Calculated properties

A surface Ge atom (bonded to H and 2 Ge, and to Cl of the adsorbate; level with the adsorbate-free surface's top heavy atom; one of 2 alike) beside reacted Cl2 (split into 2 × Cl (on Ge)) on Ge(100)-(2×1) with the dangling bond of every dimer atom saturated by one H (surface concentration Γ = 0.78 nm⁻²) was studied in r2SCAN+rVV10 (remark: other products may be lower), where its Ge–H bond length equals 1.53 Å, its d(Ge–Ge) equals 2.43 Å and its surface–adsorbate Ge–Cl bond length equals 2.19 Å.